DFT results

GdMgRuB6 (Pbam), temperature: 300 | r2SCAN | fractional four-phonon contribution to the inverse lifetime of heat-carrying phonons at 300 K from Boltzmann transport theory at the r2SCAN level: 1.5 % | cutoff MFP giving half of the total lattice thermal conductivity at 300 K by the BTE with the r2SCAN meta-GGA: 222.8 nm | lattice thermal conductivity enhancement on isotopic purification at 300 K (r2SCAN): 13.3 %